Relaxed structures from a DFT study of the gas-phase oxidative addition RuCl4 + HCl → RuHCl5

They can include metastable forms and fragments. Learned potentials proposed many of the starting structures.

A free molecule (5 Cl, 1 H and 1 Ru atoms, triplet), relaxed in ωB97X-D3(BJ):
7
pbc="F F F"
Ru 0.169 -0.213 0.004
Cl 2.252 -0.176 -0.629
Cl -1.941 0.704 0.663
Cl 0.325 -1.661 1.623
Cl -0.471 1.835 -1.055
Cl -0.898 -1.374 -1.667
H 0.564 0.886 1.062

A free molecule (5 Cl, 1 H and 1 Ru atoms, triplet), relaxed in ωB97X-D3(BJ):
7
pbc="F F F"
Ru 0.069 0.247 0.005
Cl -0.57 -2.088 -0.006
Cl 0.5 -1.012 2.032
Cl 2.01 -0.348 -0.898
Cl -2.003 0.744 0.635
Cl 0.514 2.368 -0.343
H -0.52 0.089 -1.425

A free molecule (5 Cl, 1 H and 1 Ru atoms, singlet), relaxed in ωB97X-D3(BJ):
7
pbc="F F F"
Ru 0.081 -0.083 0.247
Cl 2.126 -0.362 -0.543
Cl -1.965 0.276 0.999
Cl 0.509 -1.425 1.939
Cl -0.317 1.454 -1.44
Cl -1.015 -0.978 -2.285
H 0.582 1.118 1.083
